Compound & Space group & Case & Method & Remark & Result \\
\hline
cubic RuPtAgAl & F4̄3m, cubic & - & r2SCAN+SOC & - & highest spin moment of any atom 0.816 μ_B; maximum absolute local orbital moment 0.098 μ_B \\
Ti2Cu3 & I4/mmm & +1% biaxial strain in the (001) plane, other dimensions held & HSE & doubtful: the k-mesh, or the interpolation on it, may be too coarse & highest spin moment of any atom 0.608 μ_B \\
Sc3CoIn2 & P4/mmm & at 10 GPa & r²SCAN & doubtful & highest spin moment of any atom 1.258 μ_B \\
CoPd7Si2 & I4/mmm & - & r²SCAN & - & highest spin moment of any atom 2.324 μ_B \\
monoclinic Mg₂ZrMnN₄ & P2/m, monoclinic & at the lattice parameters of Mg₂ZrTiN₄ & r²SCAN & - & highest spin moment of any atom 3.029 μ_B \\
Tb2O3 & P-3m1 & -1% biaxial strain in the (0001) plane & HSE & - & highest spin moment of any atom 5.886 μ_B \\
tetragonal FeGaO₄ & I4₁md, tetragonal & under biaxial strain of -1.6% in the (001) plane & r²SCAN & - & highest spin moment of any atom 2.285 μ_B; mean in-plane stress σ∥ (positive = tensile) -6.343 GPa \\
monoclinic Sm₂NiZnO₆ & C2/m, monoclinic & - & HSE & - & highest spin moment of any atom 4.893 μ_B \\
rhombohedral NaLi₂MoF₆ & R3̄, rhombohedral & - & WC & doubtful: differences from other cells or methods may come from unequal k-meshes, smearings or other settings & highest spin moment of any atom 2.061 μ_B \\
Lu2TiNbO7 & Cmcm & - & r²SCAN & - & highest spin moment of any atom 0.936 μ_B \\
trigonal KNiGaF₆ & P312, trigonal & 120-degree spiral spin configuration & HSEsol & - & highest spin moment of any atom 1.780 μ_B \\
hexagonal NaPuCO₅ & P6₃/mmc, hexagonal & under biaxial strain of +3.6% in the (112̄0) plane, other dimensions fixed & PBE0 & - & highest spin moment of any atom 2.432 μ_B \\